First-principles data

Li2NdGdF8 (space group I-4) by DFT-r2SCAN -> energy separation between the spin-up and spin-down valence-band maxima 0.32 eV